OCl2 (I41/amd, No. 141) (at 1 GPa) was studied in GLLB-SC (remark: doubtful), where its orientationally averaged effective hole mass (harmonic average) equals 3.073 mₑ.
Au2Ag4Pd3Mn2 (C2/m, No. 12) (treated as non-magnetic) was studied in AM05 (remark: doubtful: it includes the strain energy of another functional's geometry), where its energy relative to the FM-initialized state equals 1857 meV per Mn atom.
BiSb3S2Se2Te2 (Cm) was studied in HSE06+D3(BJ) (remark: doubtful: the gap is so narrow that the bands may be crossed or inverted), where its computed VBM–CBM gap equals 0.1 eV.
Within PBEsol, PbCoC2O6 (R-3m) is found to have a ΔE_f of -1.2 eV atom⁻¹.
Within r2SCAN, Mo3Te4 (R-3, No. 148) (+1% [0001] uniaxial strain) is found to have a computed VBM–CBM gap of 0.0 eV. In experiments on unstrained Mo3Te4 (hR15, R-3), the band gap is 0 eV (a metal, no gap).
Within PBEsol, BiZr6Ti (P-3, No. 147) is found to have a ΔE_f of -0.1 eV atom⁻¹.
PbGe3O8 (C2/m, No. 12) was studied in PBEsol, where its orientationally averaged effective hole mass (harmonic average) equals 1.496 mₑ, its Hill-averaged shear modulus G_H equals 98.95 GPa, its Hill Young's modulus E_H equals 254.2 GPa, its ν (Hill average) equals 0.285 and its v_L (polycrystal) equals 6.708 km/s.
Y3Ge7 (Cmmm, No. 65) was studied in WC (remark: doubtful: it includes the strain energy of another functional's geometry), where its ΔE_f equals -0.6 eV atom⁻¹.